{"formula": "Cr in bcc Mo at the Σ = 3 symmetric tilt boundary, GB plane (112), rotation axis [1-10]", "case": "one solute atom per 0.73 nm²", "xc": "DFT-r2SCAN", "remark": "only its sign was checked against measurements", "Δ(2γ_int) per solute atom in the Rice-Wang model, solute at its most stable site on either fracture surface (negative = embrittling) [eV]": -0.37, "ΔW_sep per unit area with the solute on its preferred fracture surface, at the most stable site [J/m²]": -0.08}
{"formula": "Ta at the Σ7 (321)[-111] symmetric tilt grain boundary in fcc Cu", "case": "one solute atom per 0.96 nm²", "xc": "DFT-r2SCAN", "remark": "only its sign was checked against measurements", "Rice-Wang embrittlement energy per solute atom, signed negative for embrittlers and positive for cohesion enhancers, solute not redistributed after cleavage [eV]": 1.12, "ΔW_sep per unit area, no solute redistribution after cleavage [J/m²]": 0.19}